{"formula": "Ga-doped wurtzite Al0.67Sc0.33N with Ga on 16.7% of cation sites", "case": "zero pressure, one Al24Sc16Ga8N48 SQS", "xc": "DFT-LDA", "piezoelectrically stiffened longitudinal sound velocity along the c axis [km s⁻¹]": 8.05}
{"formula": "wurtzite AlN with Zn on 8.33% of the cation sites and Hf on 8.33% of the cation sites", "case": "(0001) film at -1% biaxial strain, one quasi-random Al40Zn4Hf4N48 cell", "xc": "DFT (PBEsol)", "remark": "not checked against measurements", "piezoelectrically stiffened longitudinal sound velocity along the c axis [km s⁻¹]": 8.93}